{"compound": "Cu", "space_group": "Fm-3m, No. 225", "method": "DFT-r2SCAN", "shear modulus μ [GPa]": 58, "Young's modulus (Y) [GPa]": 155, "experiment": "shear modulus 45.5 GPa (polycrystal, 291 K, worked, oscillation method), Young's modulus 125 GPa (fcc)"}